At the RPBE//r2SCAN+rVV10 level, the reaction InH* + F* + SiH4(g) → InH2* + SiH3F(g) at a top In atom (originally bonded to 6 F) on InF3 (01-12) surface (surface unit cell of 1.17 nm²) (remark: not checked against measurements; a state may be metastable) shows a reaction energy of ligand uptake of -0.45 eV. At the B2GP-PLYP-D3(BJ)//ωB97X-D3(BJ) level, the gas-phase ion-pair formation e⁻ + Si(nPr)(OMe)2 → Si(nPr)(OMe)⁺ + OCH3⁻ + e⁻ (remark: not checked against measurements) shows a thermodynamic energy threshold E_thr at 0 K of 9.45 eV. According to LAK on r2SCAN geometries, an O atom (bonded to 2 In and 1 Zn at 1.91 to 2.14 Å) in low-density amorphous InGaZnO4 (5.24 g/cm³) (non-defective cell, melt-quench realization 6) (remark: such values missed their lab check; a learned potential made the glass) has an oxygen-17 quadrupolar coupling C_Q of 3.40 MHz. At the HSE06-D3(BJ)//r2SCAN+rVV10 level, the reaction O-HfI3* + H2O + H2O → O-HfI2(OH)* + HI + H2O (co-reactant's ligand exchange; following O-H* + HfI4 → O-HfI3* + HI; the grafted Hf is bonded to one O and one OH of the surface) on silanol-terminated SiO2(101) in the α-cristobalite structure, αOH = 4.9 OH/nm² (single silanols only) (surface cell area 1.63 nm²) (remark: not checked against measurements) shows an E_coads of both molecules before reaction, negative = bound of -1.74 eV and a reaction energy from separated reactants to separated products of 0.24 eV. At the r2SCAN + Boltzmann transport with a constant relaxation time level, La4Sb3 [I-43d] (r2SCAN structure) (remark: this method missed its lab check on Hall coefficients for a constant mean free path; without dispersion, so weakly bound layers or chains may lie too far apart; the mean Hall coefficient's sign depends on the scattering that is assumed) shows an ordinary low-field Hall coefficient RH at 295 K (negative for electrons) of 0.940 ×10⁻¹⁰ m³/C. According to r2SCAN, a freestanding [10-10]-oriented nanowire, 0.46 nm in diameter, of hexagonal tantalum nitride [P-6m2, no. 187] (8 atoms per unit cell, composition Ta4N4, T = 300 K, transport along the wire axis) (remark: not checked against measurements; partly reconstructed from the ideal cut) has a ballistic conductance at -0.2 eV relative to the Fermi level of 0.0065 G₀, a ballistic conductance at -0.1 eV relative to the Fermi level of 0.0001 G₀, a ballistic conductance at +0.1 eV relative to the Fermi level of 0.0002 G₀ and a ballistic conductance at +0.2 eV relative to the Fermi level of 0.0110 G₀. According to one-shot HSE06 on r2SCAN+rVV10 orbitals and geometries, a t-ZrO2 (100) slab in vacuum (P42/nmc, 8 cation layers) (indexing cell 3.6 Å × 3.6 Å × 5.2 Å, NH3 uptake of 1 per 37 Å² per side) (remark: not checked against measurements; it may have no barrier to the lower form; only metastable) has a specific surface energy (mean of both faces, relative to the crystal and free NH3 at 0 K) of 0.96 J/m² and an energy above the monoclinic bulk (space group P21/c), with NH3 referenced to the free molecule at 0 K of 377.4 meV per cation. According to harmonic transition-state theory on optB88-vdW//rev-vdW-DF2, the reaction Rh(CH2CHCH2)3* + O* → Rh(CH2CHCH2)2* + CH2CHCH2O* on Rh(111) precovered with 5.7 CO per nm² (1.57 nm² cell) (remark: the same calculation in rev-vdW-DF2 missed its lab check on clean surfaces' barriers; the barrier may be too low, as DFT didn't follow the whole path; DFT didn't follow the whole path) has a log10(kf/s⁻¹) at 200 °C, per site at unit coverages of -2.5, a log10(kf/s⁻¹) at 300 °C, per site at unit coverages of 0.3, a log10(kf/s⁻¹) at 400 °C, per site at unit coverages of 2.2 and a 300 °C reverse rate constant per site at unit coverages, log10(k/s⁻¹) of -11.8. According to ωB97M-V/SMD//B3LYP-D4, the third transition state in the aqueous cleavage of the Si-N bond of Si(NHSiH3)2F-NHSiH3 (a cluster model of silicon nitride) by HF with acetic acid (3 further explicit waters, etchant at 1 mol/L, its parts already together, associative path; at this point: Si-N breaks) has a net atomic charge of the silicon centre from intrinsic atomic orbitals of 1.95 e and a leaving-nitrogen IAO charge of -1.03 e. According to r2SCAN with semicore states, an In atom (bonded to 6 O at 2.09 to 2.44 Å) in amorphous InGaZnO_x (In/Ga/Zn molar ratio 4/1/1) (non-defective cell, melt-quench realization 2) (remark: such values missed their lab check, which had only other elements; a learned potential made the glass) has a C_Q (e²qQ/h) of ¹¹⁵In of 234 MHz. At the LAK ΔSCF on r2SCAN geometries level, a Si atom (bonded to 1 H at 1.58 Å, 4 O at 1.71 to 1.89 Å and 1 N at 1.94 Å; bonded to the added H; 2.1 Å into the amorphous SiO2 from the electrode's outer plane) at interstitial H (2.0 Å into the amorphous SiO2 from the electrode's outer plane) in a stack of amorphous SiO2 sandwiched between TiN(001) electrodes with 1.7 additional O atoms/nm² (remark: atoms' shifts narrowly missed their lab check; one small model of the interface; the frozen core made Si's shifts 12% too large in test molecules) shows a Si 2p chemical shift relative to the same atom in the absence of the defect of -0.25 eV. At the RPBE//r2SCAN+rVV10 level, the (0001) surface of β-Si3N4 at initial F and NH coverages of 6.0 and 6.0 nm⁻², respectively, after substitution of 3 F for each of 2.7 N atoms per nm² (surface unit cell of 1.50 nm²) (remark: a rebuilt layer, which a real surface needn't reach; this coverage is unstable against its neighbours, or a lower structure was missed) shows a ΔE_vac vs. the unmodified surface (referenced to the potential deep in the slab) of 0.73 eV. At the r2SCAN+rVV10 level, one tantalum atom on a free-standing, defect-free hexagonal BN monolayer (at the transition state for crossing the sheet) shows an out-of-plane distance from the centre plane of the sheet of 0.93 angstrom, a Bader effective charge of Ta, positive for electron loss of 1.51 e, a Hirshfeld-partitioned spin magnetization on Ta of 0.91 μB, a net magnetic moment (spin) of 1 μB, a shortest Ta-N distance of 1.96 angstrom and a shortest Ta-B distance of 2.03 angstrom. At the one-shot HSE06 on r2SCAN+rVV10 orbitals and geometries level, a vacuum-separated Hf0.5Zr0.5O2 (011) slab containing 3 cation planes and constructed from the non-centrosymmetric orthorhombic structure (space group Pca2_1) (polar c axis, alternating Hf/Zr layers, bare surfaces named for the polarization before relaxation) (remark: not checked against measurements; the film left that phase as it relaxed, and what it became depends on the search) shows a slab energy in excess of the bulk crystal divided by the total area of both surfaces of 1.344 J/m² and an E_rel (reference: bulk monoclinic P21/c) of 1114.0 meV per cation. According to HSE06 on r2SCAN geometries, an O atom (bonded to 4 In; 3.08 Å from the defect) at an O vacancy (charge 0; the missing O was bonded to 4 In; nearest metals In at 1.6 Å, In at 1.8 Å, In at 2.2 Å, In at 2.5 Å and In at 3.6 Å) in amorphous In2O3 (remark: such values missed their lab check; a learned potential made the glass) has an oxygen-17 quadrupolar coupling C_Q of -2.54 MHz. At the ωB97M-V/SMD//B3LYP-D4 with no outer waters level, aqueous [Au(SO3)(H2O)]⁻ (linear, singlet, ligand bound by 1 S; ligand, in any protonation state: sulfite) shows a Wiberg bond order between gold and the coordinating sulfur of the ligand of 0.63 and a gold–water Wiberg bond order (WBO) of 0.16. At the ωB97M-V//ωB97X-D3(BJ) level, the unimolecular decomposition POCl2⁻ → O⁻ + PCl2 in vacuum (remark: not checked against measurements) shows a ΔE of dissociation at 0 K of 7.03 eV. According to r2SCAN-D4//ωB97X-D3(BJ), the reactant complex of the gas-phase ligand exchange ScCp3 + Al(CH3)3 → Sc(CH3)Cp2 + Al(CH3)2Cp (singlet) (remark: not checked against measurements) has a 298 K enthalpy referenced to the isolated reactants of -40.5 kJ/mol. At the r2SCAN+rVV10 level, Y-doped wurtzite GaN with Y on 33.3% of cation sites (film orientation (0001), 0% biaxial strain, Ga32Y16N48 simulation cell, one quasi-random structure) shows a mean Z*⊥(Ga), perpendicular to c of 2.71 e, an average Born effective charge of Ga along the c axis of 2.77 e, a mean Z*⊥(Y), perpendicular to c of 3.19 e, an average Born effective charge of Y along the c axis of 3.44 e, a mean Z*⊥(N), perpendicular to c of -2.87 e and an average Born effective charge of N along the c axis of -3.00 e. According to rev-vdW-DF2, an ordered monolayer of the thiol C10H5F17S (R-SH → RS* + ½ H2, R = 1H,1H,2H,2H-perfluorodecyl) on clean copper (100) surface (coverage 2.63 molecules nm⁻², 1 per surface cell) (remark: this kind of calculation missed its lab check; without the metal adatoms that real thiolates bind) has a SAM thickness (uncoated surface's top atom to molecules' top atom, H atoms excluded) of 11.3 angstrom. According to r2SCAN+rVV10//rev-vdW-DF2, an adlayer of RuCp on Ru(0001) (1.59 nm² cell) (remark: not checked against measurements; a forced packing, past saturation) has an average formation energy per adsorbate at a coverage of 5.0 nm⁻², relative to bulk Ru and gas-phase CH4 and H2 of 6.36 eV. According to HISS, a pair made of N incorporated on the O sublattice and a H interstitial defect (N_O–H_i) in baddeleyite-type hafnium oxide (3-fold Hf-coordinated O site, mean distance 2.08 Å, total magnetic moment 1 μB for q = +3 and 0 μB for q = +2, metastable configuration for q = +2) (remark: one charge is never the lowest (negative U); it has rearranged away from the named sites; the pair isn't bound at some charges; the host also self-traps holes; such barriers missed their lab check, and real ones can be far lower) has a classical hole capture barrier at charge +2 from the configuration coordinate diagram of 0.09 eV and a Marcus barrier for hole capture in charge state +2 of 0.17 eV. According to HISS, oxygen vacancy (V_O) in amorphous indium gallium zinc oxide with In:Ga:Zn = 1:3:6 (sample #4 (154 atoms), Fermi level at the CBM, relative to ½O2) (remark: a learned potential made the glass; not checked against measurements) has a formation energy at the most stable site in charge state 0 of 2.92 eV. According to LAK on r2SCAN geometries, an O vacancy (charge +1; the missing O was bonded to 2 In and 1 Ga; nearest metals Ga at 1.8 Å, In at 2.1 Å, In at 2.4 Å, In at 2.8 Å and Ga at 3.4 Å) in amorphous InGaZnO_x (In/Ga/Zn molar ratio 2/1/1) (remark: not checked against measurements; a learned potential made the glass; this form is never the stable one in HSE06) has an rms EPR linewidth ΔB_rms (whole pattern, In, Ga and H hyperfine structure) of 198.5 mT, an rms width of the whole ESR spectrum from In, Ga and H hyperfine coupling with the dominant nucleus omitted of 17.1 mT and a spin PR (fraction of the ~170-atom supercell) of 0.056.